Computed values

a shorted capacitor of wurtzite Al0.67Sc0.33N (0001) between Pt(111) electrodes, 8 cation planes thick, ordered alloy with zigzag chains of the rarer cation, fcc Pt strained to fit the film, abrupt single-domain model, polarized from bottom to top, with one N vacancy in the layer of cation plane 6 from the bottom, one per 55 Å², neutral cell / r2SCAN+rVV10 (remark: not checked against measurements) / distance from the emptied site to the nearest Sc (after relaxation) 2.09 Å / distance from the emptied site to the nearest Al (after relaxation) 1.94 Å